DFT results

crystal; space group; functional; result
FeZrTaO6; P42nm; r²SCAN+U; "principal EFG component Vzz at the Fe site -1.77 ×10²¹ V/m²; EFG asymmetry parameter η at the Fe site 0.32; principal EFG component Vzz at the Zr site 6.96 ×10²¹ V/m²; EFG asymmetry parameter η at the Zr site 0.22; absolute value of eQV_zz/h at the zirconium nucleus 29.6 MHz; Zr NQR frequency ν_NQR (highest line) 8.81 MHz"
intermetallic Ba₂Zn₂Bi₃; Cmcm; r²SCAN+rVV10; "Drude plasma energy ħΩ_p 3.08 eV; square root of the mean-square Fermi velocity 7.03 ×10⁵ m/s; interconnect figure of merit ρλ 40.5 ×10⁻¹⁶ Ω m²; smallest intraband plasma frequency 0.73 eV; plasma frequency along the direction where it is highest 3.81 eV; electrical resistivity times electron mean free path (ρ·λ) for transport along the best axis 25.8 ×10⁻¹⁶ Ω m²"